Simulation summary

1. (111) face of silicon with every top atom singly terminated by hydrogen and a subsequent HCl loading of 2.6 nm⁻², recoil ejection of Cl from the surface, outermost Cl atom with 1 Cl-Si bond to the surface, recoil along the outward surface normal, 1.15 nm² cell, 0 K: r²SCAN molecular dynamics (remark: not checked against measurements) residual outward E_trans of escaped Cl3Si (est., E_recoil = 3.997 eV) 0.05 eV, residual outward E_trans of escaped Cl3Si (est., E_recoil = 4.892 eV) 0.52 eV, residual outward E_trans of escaped Cl3Si (est., E_recoil = 6.16 eV) 0.64 eV, residual outward E_trans of escaped Cl3Si (est., E_recoil = 6.499 eV) 0.55 eV